- C8H8HoNO9 (P-1, triclinic): r2SCAN+rVV10 bulk modulus B 35 GPa
- AuFr2Br (R-3m, rhombohedral): r2SCAN+rVV10 energy offset between the first and second valence bands 0.96 eV
- Ce4PSe3 (Cmmm, orthorhombic): r2SCAN+rVV10 calculated electronic band gap 0.00 eV
- Mg4NiO4(OH)2 (P-3m1): r2SCAN+U+rVV10 m(Ni) 1.70 Bohr magnetons
- Cu2ZrTe3 (P21/m): HSE calculated direct gap Eg^dir 0.49 eV, calculated energy gap including spin-orbit interaction 0.40 eV, calculated Eg^dir (with SOC) 0.47 eV
- AlLaCa (R-3m, rhombohedral): r²SCAN Bader volume averaged over Ca sites 18.7 Å3, Bader volume averaged over La sites 31.4 Å3, Bader volume averaged over Al sites 43.4 Å3
- LaKSiS4 (P21/m, monoclinic): r2SCAN+rVV10 bulk/shear modulus ratio 2.31, compressional wave velocity 3.76 km/s, speed of sound (transverse waves) 1.97 km/s, average sound velocity 2.20 km/s, characteristic Debye temperature Θ 224 K, minimum phonon thermal conductivity 0.50 W m⁻¹ K⁻¹
- NpAuRb2O6 (I4/mmm, tetragonal): r²SCAN mean Bader effective charge QB of Rb 0.88 e, mean Bader effective charge QB of Au 1.26 e, mean Bader effective charge QB of Np 2.92 e, mean Bader effective charge QB of O -0.99 e
- MgAg6Sb (P4/mmm): r²SCAN resistivity × MFP, worst axis 12.7 ×10⁻¹⁶ Ω m²
- Sn2CoMg (Cmcm, orthorhombic): r²SCAN atomic volume 19.1 Å^3/atom
- C14H12N2O6Zn (C2/c): r2SCAN+rVV10 magnitude of CQ(Zn) 23.7 MHz, highest pure quadrupole resonance frequency of zinc 7.12 MHz
- Ti6CS2 (C2/m, monoclinic): r²SCAN ε″ (interband, 3 eV) 13, ε″ (interband, 5 eV) 9.1